Calculated properties

gallium(III) arsenide, under uniaxial strain of -1.5% in the [110] direction | WC | computed smallest direct gap 0.283 eV [experimental value: unstrained GaAs (cubic, F-43m): band gap 1.42 eV (direct)]
GaBAs2 (R3m) | DFT-HSE06 | computed smallest direct gap 1.005 eV
TiSiC2 (P-4m2), -0.8% biaxial strain in the (110) plane | HSEsol (remark: doubtful: the step to a band edge, which was taken from another method's bands, may not hold here) | computed smallest direct gap 1.529 eV
MgCdSe2 (P3m1) | DFT-PBEsol | computed smallest direct gap 1.271 eV